Computed values

| crystal | space group | case | theory | remark | ionization potential [eV] |
|---|---|---|---|---|---|
| SnSSe | - | freestanding sheet | DFT-r2SCAN | - | 6.64 |
| ordered GaP0.4Sb0.6(11-20) slab | R3m | film thickness 6.2 Å | DFT-HSE06 | - | 5.26 |
| Ca2ScSbO6(010) slab | P2_1/c | film thickness 8.5 Å | HISS+SOC | - | 7.71 |
| In3GaPSb3 | R3m | (11-20) surface, 8.8 Å film | DFT-HSE06 | - | 5.06 |
| YNbN2(100) slab | Pnma | film thickness 5.6 Å | DFT-r2SCAN | - | 3.71 |
| ordered In0.25Al0.75Sb(11-20) slab | R3m | film thickness 6.6 Å | DFT-r2SCAN | - | 5.08 |
| ZrBrCl | R3m | freestanding sheet, number of layers: 1 | N12-SX | doubtful | 4.23 |
| Fr3IrF6 | Fm-3m | (110) surface, 13.6 Å film | r2SCAN+D3(BJ) | doubtful: the cells may differ in a second way, such as a distortion that only some of them made, so their differences needn't come from the stated change | 3.58 |
| Hf2CN4 | P-3m1 | (10-11) surface, 14.2 Å film | DFT-PBEsol | - | 5.60 |
| Li2CaAg2As2 | R-3m | (10-11) surface, 7.5 Å film | r2SCAN+SOC | - | 3.53 |
| rocksaline MgMoN2(11-20) slab | - | film thickness 7.2 Å | r2SCAN+D3(BJ) | - | 3.66 |
| Ca2LaBiO6 | R-3 | (11-20) surface, 6.0 Å film | DFT-r2SCAN | - | 5.81 |